Al(CH3CH(CH2)CH3)2Cl* decomposition to Al(CH3CH(CH2)CH3)2* + Cl* on the Al termination of RuAl(100) by optB88-vdW//rev-vdW-DF2 (remark: this method puts whole depositions too far uphill) -> ΔE_r (each adsorbed species calculated separately) 0.45 eV
decomposition of surface-bound N2H4 to 2 surface-bound NH2 fragments on the Mo(321) facet by RPBE//rev-vdW-DF2 (remark: not checked against measurements) -> ΔE_r (each adsorbed species calculated separately) -3.50 eV